Calculated properties

| compound | symmetry | system | theory | result |
|---|---|---|---|---|
| ordered Mg0.5Cd0.25Zn0.25O | R3m | external pressure of 4.5 GPa | PBE0 | theoretical energy gap 3.7 eV |
| AsGaSe2Te | R3m | - | PBE+D3 | D(EF) 0.073 states/eV per atom |